DFT results

NiCuAg4Ge2 [Pmm2] / MACE-MPA-0 (machine-learned potential) / heat of formation 0.11 eV atom⁻¹
GaAlPAs [Fmm2] / r2SCAN (remark: doubtful: it includes the strain energy of another functional's geometry) / heat of formation -0.58 eV atom⁻¹